Simulation summary

When ScCsO2 in Pna2_1, No. 33 (gap: HSE06, wavelength: 589, thickness: 500) is calculated with r2SCAN+rVV10 with independent particles and HSE06's gap, the polarization-dependent absorption edge shift is 0.01 eV, the optical absorption coefficient α at 589 nm is 0.00 per μm, the high-frequency dielectric constant ε_∞ in the independent-particle approximation is 3.24 and the V_d is 38.0.